First-principles data

Crystal	Symmetry	Functional	Electron effective mass [m_e]
Ge$_{2}$PbSiN$_{4}$O$_{2}$	P1, no. 1	mBJ	0.65
Ba$_{2}$TiSnO$_{6}$	Fm$\bar{3}$m, no. 225	RPBE	0.47